| Crystal | Space group | Theory | Result |
|---|---|---|---|
| C2H3CdCl2N3S | P21/c | r2SCAN+rVV10 | E_above_hull 185 meV per atom; cohesive energy of the solid 4.02 eV/atom; theoretical density 2.76 g/cm^3 |
| Pd₄La₂CaSb₃ | P-4m2 | r2SCAN | reflectivity for light of wavelength 450 nm 42 %; reflectivity for light of wavelength 550 nm 46 %; reflectivity for light of wavelength 633 nm 48 %; reflectivity for light of wavelength 650 nm 48 % |
| Ni2Rh7Ir2 | P-1 | r2SCAN | unsigned on-site spin magnetic moment (Ni, w/ SOC) 0.70 μB; unsigned on-site spin magnetic moment (Rh, w/ SOC) 0.18 μB; spin contribution to the total magnetic moment with SOC 2.67 μB per formula unit |
| YBi3Se6 | P21/m | r2SCAN+rVV10 | E(VB) − E(VB−1) 0.17 eV |
| C10H6N2O4 | P-1 | r2SCAN+rVV10 | dE_g/dP -111 meV/GPa; calculated band gap volume deformation potential 1.23 eV; calculated dE_g^dir/d ln V 0.74 eV; bulk modulus B 11.0 GPa |
| RuHf₈Te₆ | Pmmn | r2SCAN | avg. Bader charge (Hf) 1.18 e; avg. Bader charge (Ru) -2.57 e; avg. Bader charge (Te) -1.14 e |
| Cu9(PO4)8 | P-1 | HSE06 | calculated minimum direct band gap 0.24 eV |
| ZrHf₂Sc₂ | R-3m | r2SCAN | PDOS(E_F) of scandium 3d orbitals per eV per atom of Sc 1.00; PDOS(E_F) of hafnium 5d orbitals per eV per atom of Hf 1.02; PDOS(E_F) of zirconium 4d orbitals per eV per atom of Zr 1.29 |
| PuMn₂O₆ | Pnnm | r2SCAN+U | a-axis electron effective mass 0.33 mₑ; m_e*[010] 1.4 mₑ; effective mass of electrons along the crystallographic c axis 16 mₑ |
| Ca2Sn2Bi3 | C2/m | r2SCAN+rVV10 | avg. Bader charge (Ca) 1.38 e; avg. Bader charge (Sn) -0.28 e; avg. Bader charge (Bi) -0.73 e |
| AlCu₂La₂ | Immm | r2SCAN | density of electronic states at ε_F 1.00 per eV per atom |
| C₄H₈CuN₂O₆ | P2₁/c | r2SCAN+U+rVV10 | avg. Bader vol. (N) 18.7 Å³; avg. Bader vol. (H) 4.6 Å³; avg. Bader vol. (Cu) 9.1 Å³; avg. Bader vol. (C) 6.6 Å³; avg. Bader vol. (O) 16.0 Å³ |
| PdIrY₂ | Fm-3m | r2SCAN | DOS at the Fermi level (SOC included) 0.47 per eV per atom |
| C₁₆H₁₄N₂O₃S₂ | P-1 | r2SCAN+rVV10 | electron effective mass at 3° from the b axis 11 mₑ; electron effective mass at 4° from the normal to the bc plane 25 mₑ |
| TlSrMnCl5 | C2/c | r2SCAN+U+rVV10 | volume 31.2 A^3/atom |
| IrCo₂Fe | P4/mmm | r2SCAN | DOS at the Fermi level (SOC included) 0.66 per eV per atom; cohesion energy calculated with SO coupling 5.14 eV/atom |